Calculated properties

Formula & Space group & Theory & Result \\
\hline
Hf1 P1 Pd1 & No. 62 & r2SCAN meta-GGA & mass density 11.23 g cm⁻³; signed distance to the hull of all other phases (positive above) 70 meV/atom; atomisation energy per atom 5.65 eV/atom; Fermi-level density of states 0.45 per eV per atom \\
Be1 Cr1 O4 & No. 82 & r2SCAN meta-GGA & mass density 2.34 g cm⁻³; signed distance to the hull of all other phases (positive above) -22 meV/atom; atomisation energy per atom 5.22 eV/atom \\